Computed values

Calculations on a surface Zn atom (bonded to 3 O, and to C of the adsorbate; 0.2 Å above the adsorbate-free surface's top heavy atom) beside the adsorbed product of the step ZnEt2 → ZnEt* + Et* on clean wurtzite ZnO(10-10) (coverage 0.75 per nm²) with r2SCAN ΔSCF on r2SCAN+rVV10 geometries (remark: its lab check passed, but had no case like this; the product may have lower forms) yield a core-level Zn 2p3/2 binding-energy shift (relative to the substrate's own line) of -0.15 eV, an initial-state part of the Zn 2p3/2 shift (relative to the substrate's own line) of 0.10 eV and a final-state (screening) part of the Zn 2p3/2 shift (relative to the substrate's own line) of -0.25 eV. Calculations on a Zn atom (bonded to 2 C, and to N and 2 Ta of the surface) of intact adsorbed ZnEt2 on bare cubic TaN(100), distorted (coverage 0.65 per nm²) with RPBE ΔSCF on r2SCAN+rVV10 geometries (remark: not checked against measurements; the thin slab distorts; the surface is metastable, as it has a lower form; the slab is probably too thin, so it may be 0.4 eV off) yield a core-level Zn 2p3/2 binding-energy shift (relative to Zn bonded to 2 C in gaseous ZnEt2, after adding the adsorbate-free surface's work function) of -2.72 eV.